First-principles data

Compound  Case  Theory  Remark  Macroscopic migration barrier, highest saddle on the easiest long-range path minus deepest-site energy, q = +1 [eV]
interstitial H in a-InGaZnO₄ at a reduced density of 4.75 g/cm³  168-atom sample no. 7  HISS  a learned potential made the glass; the activation energy is too high, to judge by measurements  1.51
hydrogen interstitial (H_i) in a-In-Ga-Zn-O with In:Ga:Zn = 5:1:3  168-atom sample no. 1  DD-PBE0  a learned potential made the glass; the activation energy is too high, to judge by measurements  1.20